rev-vdW-DF2//r2SCAN+rVV10 predicts that the reaction HCl(g) → Cl(surface) + 1/2 H2(g) on Cl adsorbed on clean Ag(111), coverage 13.9 nm⁻² (0.86 nm² slab cell) (remark: r2SCAN+rVV10 missed its lab check; a rebuilt layer, which a real surface needn't reach) has a mean energy of reaction for building up this coverage from zero of -0.38 eV.
HSE06//r2SCAN+rVV10 gives the reaction 1/2 F2(g) → F(surface) on Si(100) slab with F surface coverage of 8.5 atoms per square nanometre, built from the bare p(2×2) surface with buckled dimers (1.18 nm² slab cell) (remark: r2SCAN+rVV10 missed its lab check on metals; a rebuilt layer, which a real surface needn't reach) a mean energy of reaction for building up this coverage from zero of -4.63 eV and an average ΔE of reaction over the coverage range from 6.8 per nm² to the present coverage of -4.04 eV.
rev-vdW-DF2//r2SCAN+rVV10 predicts that the reaction HCl(g) → HCl(surface, split or whole) on hydroxylated α-Al2O3(0001), with 15.3 bridging OH per nm², after adsorbing 1.5 HCl per nm² (1.37 nm² cell) (remark: not checked against measurements) has a mean energy of reaction for building up this coverage from zero of -0.88 eV and an average ΔE of reaction over the coverage range from 0.7 per nm² to the present coverage of -0.79 eV.
r2SCAN+rVV10 gives the reaction H(g) → H(surface) on originally adsorbate-free diamond(100) with rows of non-buckled dimers in 2×1 order, with 23.7 H nm⁻² added by adsorption (1.01 nm² slab cell) (remark: this method missed its lab check on metals; a rebuilt layer, which a real surface needn't reach; r2SCAN+rVV10's magnetism here may be an artefact) a mean energy of reaction for building up this coverage from zero of -3.69 eV.
RPBE//r2SCAN+rVV10 gives the reaction HBr(g) → HBr(surface, split or whole) on rearranged form of bare monoclinic HfO2(001), after adsorbing 11.4 HBr per nm² (1.05 nm² cell) (remark: not checked against measurements; a rebuilt layer, which a real surface needn't reach) a mean energy of reaction for building up this coverage from zero of -0.59 eV and an average ΔE of reaction over the coverage range from 8.5 per nm² to the present coverage of -0.59 eV.
rev-vdW-DF2//r2SCAN+rVV10 predicts that the reaction 1/2 N2(g) → N(surface) on N adsorbed on clean Cu(110), coverage 5.6 nm⁻² (0.72 nm² slab cell) (remark: r2SCAN+rVV10 missed its lab check; a rebuilt layer, which a real surface needn't reach) has a mean energy of reaction for building up this coverage from zero of 0.59 eV and an average ΔE of reaction over the coverage range from 2.8 per nm² to the present coverage of 0.36 eV.
RPBE//r2SCAN+rVV10 gives the reaction O(surface) + 2 HBr(g) → 2 Br(surface) + H2O(g) on rearranged form of bare β-Ga2O3(010), after replacing 2.9 O per nm² by 2 Br each (1.37 nm² cell) (remark: not checked against measurements; a rebuilt layer, which a real surface needn't reach) a mean energy of reaction for building up this coverage from zero of -1.84 eV and an average ΔE of reaction over the coverage range from 0.7 per nm² to the present coverage of -1.65 eV.
r2SCAN+rVV10 gives the reaction Cl(g) → Cl(surface) on initially bare NiSi(010), in the setting Pnma, whose b is the shortest axis, after adsorbing 10.6 Cl per nm² (1.13 nm² cell) (remark: not checked against measurements; a rebuilt layer, which a real surface needn't reach; the starting surface has a lower form) a mean energy of reaction for building up this coverage from zero of -3.38 eV.